Calculated properties

Crystal & System & Theory & Remark & Result \\
\hline
clean (1$\bar{1}$02) face of α-phase Al$_2$O$_3$ & etch step *AlF2 + HF(g) → *AlF2-F + H (on 1 O), where F is shared with Al (HF splitting its H-F bond; once the site has reacted with 2 HF), in-plane cell area of 1.22 nm² & rev-vdW-DF2//r2SCAN+rVV10 & not checked against measurements; a barrierless path may exist; a higher saddle may lie on the way; the saddle covers only a later part of the step & activation energy relative to the start of the reaction path 0.02 eV; barrier height relative to the separated reactants -1.75 eV; largest energy rise from any state to a later one on the reaction profile (overall barrier) 0.02 eV \\
clean AlN(10$\bar{1}$0) & etch step *AlCl2 + Cl2(g) → *AlCl2-Cl + Cl (on 1 Al and 1 N), where Cl is shared with Al (Cl2 splitting its Cl-Cl bond; once the site has reacted with 2 Cl2), cell area 0.93 nm² & rev-vdW-DF2//r2SCAN+rVV10 & not checked against measurements; a barrierless path may exist; a higher saddle may lie on the way; a lower path may exist; the saddle covers only a later part of the step & activation energy from the initial state 0.09 eV; TS energy relative to separated reactants -2.95 eV \\
hydroxylated bixbyite In$_2$O$_3$(111) with 3.4 bridging OH/nm² & reaction O-H* + SnMe(NMe2)3 → O-SnMe(NMe2)2* + HNMe2 (first ligand exchange), surface supercell of 1.78 nm² & HSE06-D3(BJ)//r2SCAN+rVV10 & r2SCAN+rVV10 missed its lab check on barriers; a barrierless path may exist; the saddle may be that of another motion & activation energy from an intermediate 0.12 eV; transition state energy with respect to the isolated reactants -1.53 eV; reverse activation barrier measured from the adsorbed final state 0.44 eV \\
α-cristobalite SiO2(101) with 4.9 single silanols per nm² & reaction O-AlMe2* + H2O2 → O-AlMe(OOH)* + CH4 (co-reactant's ligand exchange; following O-H* + AlMe3 → O-AlMe2* + CH4; the grafted Al is bonded to one O and one OH of the surface), 1.63 nm² cell & HSE06-D3(BJ)//r2SCAN+rVV10 with a ωB97M-V cluster correction & r2SCAN+rVV10 missed its lab check on barriers & E$_a$ (from the adsorbed state) 1.01 eV; E$_{TS}$ relative to the separated reactants 0.25 eV; E(TS) − E(adsorbed products) 1.33 eV \\
(001)-(2×1) surface of Si, clean away from the reaction site & reaction Al(CH3)2* → AlCH3* + CH3* (decomposition of an adsorbed fragment; the group's CH3 moves to a surface Si atom that is three or more bonds from its site, and its Al atom bonds to a surface Si atom that is two bonds from its site) at the two atoms of one dimer (Si-Al(CH3)2 and Si-CH3), surface supercell of 2.36 nm² & HSE06-D3(BJ)//r2SCAN+rVV10 & r2SCAN+rVV10 missed its lab check on barriers; a state with two lone dangling bonds may have a lower, spin-polarized form; the reference surface relaxed to a lower form & ΔE‡ 0.24 eV; reverse activation barrier E$_a$(rev) 1.18 eV \\
Si$_{0.5}$Ge$_{0.5}$(100)(2×1) with two F per dimer (one on each atom) & etch step (*Ge)(*Si)(*SiF)GeF + HF(g) → (*Ge)(*Si)GeF2 + *SiHF (HF breaking the Ge-Si dimer bond), Ge with F at 1.75 Å, Si at 2.40 and 2.47 Å and Ge at 2.44 Å in the initial state, 2.47 Å bond ruptured, 1.22 nm² per cell & HSE06-D3(BJ)//r2SCAN+rVV10 with a ωB97M-V cluster correction & r2SCAN+rVV10 missed its lab check on barriers; one random arrangement of the alloy & energy barrier from the adsorbed reactants to the transition state 1.79 eV; barrier height relative to the separated reactants 1.30 eV; backward barrier 2.12 eV \\
amorphous InGaZnO4 with 6.9 OH per nm² & reaction O-H* + AlEt3 → O-AlEt2* + C2H6 (first ligand exchange), 1.16 nm² cell & r2SCAN+rVV10 & this method missed its lab check on barriers; one patch of a glass that a learned potential made & E$_a$ (from the adsorbed state) 0.43 eV; E$_{TS}$ relative to the separated reactants -1.69 eV; E(TS) − E(adsorbed products) 2.01 eV \\
θ-TaN(0001), with a full layer of NH in the places of the next N & reaction N-Ta(NMe2)4* + H → N-Ta(NMe2)3(NMeCH2)* + H2 (hydrogen abstraction by a radical; following N-H* + Ta(NMe2)5 → N-Ta(NMe2)4* + HNMe2; the grafted Ta is bonded to one N of the surface), surface supercell of 0.89 nm² & RPBE//r2SCAN+rVV10 & not checked against measurements; its electronic state is in doubt & activation barrier from the adsorbed state -0.04 eV; transition state energy with respect to the isolated reactants 0.01 eV; reverse activation barrier measured from the adsorbed final state 1.01 eV; effective energy barrier including the desorption step (largest climb from any state to any later state) 0.05 eV \\
otherwise clean AlAs(110) & reaction C2H5* + H* → C2H6(g) (recombinative desorption) at two top atoms that face each other across a trough (Al-C2H5 and As-H), 1.36 nm² cell & ωB97M-V//r2SCAN+rVV10 & r2SCAN+rVV10 missed its lab check on barriers & ΔE‡ 1.24 eV; reverse activation barrier measured from the adsorbed final state 1.98 eV \\
(0001) LaF$_3$ surface & ligand transfer F* + AlCl(CH3)2 → Cl* + AlF(CH3)2, which hands Cl to a top La atom (originally bonded to 9 F; already with 1 Cl in place of as many F), cell area 1.33 nm² & ωB97M-V//r2SCAN+rVV10 & r2SCAN+rVV10 missed its lab check on barriers; a higher saddle may lie on the way; a lower path may exist; other bonds change too; the products lie above the transition state; the saddle covers only part of the step; the saddle may be that of another motion & intrinsic activation energy (relative to the adsorbed reactant) 0.34 eV; TS energy relative to separated reactants -1.51 eV \\
biaxially strained GaN(10$\bar{1}$0) (+1.5% in plane, otherwise clean) & reaction NH3(g) + CH3* → NH2* + CH4(g) (exchange with a surface group; the molecule's H atom bonds to the surface group's C atom, and the rest of the molecule stays on the surface) at a surface Ga atom, next to an H-covered N atom, in-plane cell area 1.35 nm² & rev-vdW-DF2//r2SCAN+rVV10 & not checked against measurements & activation barrier from the adsorbed state 1.56 eV; transition state energy with respect to the isolated reactants 0.08 eV; reverse activation barrier measured from the adsorbed final state 0.24 eV \\
β-Si3N4(0001) with 6.0 NH2 and 6.0 NH per nm² & reaction N-H* + AlH3(NEtMe2) → N-AlH2(NEtMe2)* + H2 (first ligand exchange), 1.50 nm² cell & r2SCAN+rVV10 & this method missed its lab check on barriers & E$_a$ (from the adsorbed state) 1.08 eV; E$_{TS}$ relative to the separated reactants 0.23 eV; E(TS) − E(adsorbed products) 1.11 eV \\